WC predicts that the (010) surface of CaAs2 (#11) (9.4 Å film) has a workfunction of 4.05 eV.

MVS gives Y5Ru4Ni (#123) a computed band gap of 0.00 eV.

SCAN predicts that S replacing P (SP) (site 4 of 6) in β-osmium tetraphosphide (1 in 36) has a net spin magnetization integrated over the cell of 1 μB and a maximum local spin moment of 0.271 μB.

MACE-MPA-0 (machine-learned potential) gives IrRh2Co4 (#12) a min. optical phonon freq. at Γ (imag. as negative) of 104.3 cm⁻¹.

DFT (LDA) gives Zr2Pt2SSe7 (#156) a DOS near EF (about ±0.4 eV) of 0.196 states/eV per atom.

hybrid DFT (HSE06) predicts that a 2D sheet of HfPtSe2Te2 has a computed maximum bandgap in the neighbourhood of the Fermi energy of 0.759 eV and a computed highest occupied to lowest unoccupied eigenvalue gap of 0.759 eV.

r2SCAN+SOC gives BaCa (#166) a DOS near EF (about ±0.4 eV) of 1.400 states/eV per atom.

SevenNet-l3i5 (machine-learned potential) predicts that a sheet of ReOF2 (C2/m) (1 layer) (remark: doubtful: it includes the strain energy of another functional's geometry) has an E_f of -1.78 eV per atom.

r2SCAN+SOC gives Ca5LaN4 (#12) a DOS near EF (about ±0.2 eV) of 0.211 states/eV per atom.

r2SCAN+SOC predicts that the neutral Se vacancy (VSe) (site 2 of 4) in Mg2PbSnSe4 (#25) (32-atom cell, from the pure elements) (remark: doubtful: it includes the strain energy of another functional's geometry) has a defect formation enthalpy ΔHf of 2.49 eV.

DFT (r2SCAN) predicts that Al6N4PSb (Cm) has a DOS near EF (about ±0.4 eV) of 0.090 states/eV per atom.

vdW-DF2 predicts that a 2D sheet of InCrS3 has a maximum local spin moment of 2.860 μB.

DFT (LDA) gives Co replacing Ag (CoAg) in NaAgO (#67) (1 in 8) a net spin magnetization integrated over the cell of 2 μB and a maximum local spin moment of 1.760 μB.

DFT (r2SCAN) predicts that the neutral Co vacancy (VCo) (14-fold site) in Ru2Co3Al5 (#123) (40-atom cell) has a DOS near EF (about ±0.4 eV) of 0.473 states/eV per atom.

DFT (r2SCAN) gives CuAgIn4As2Te4 (#21) an E_f of -0.37 eV per atom.

hybrid DFT (HSE06) gives Tl4SSe (C2/m) a DOS near EF (about ±0.2 eV) of 0.026 states/eV per atom.